First-principles data

When Sc8BaAs4Se6 (P21/m) is calculated with r2SCAN, the volume is 24 Å³/atom.

We ran spin-polarised G0W0 from r2SCAN on Mn2PbO6 (P-31m) (start: r²SCAN) and found that its margin from the conduction edge up to the lowest empty d level by G0W0 from r2SCAN is 0.00 eV.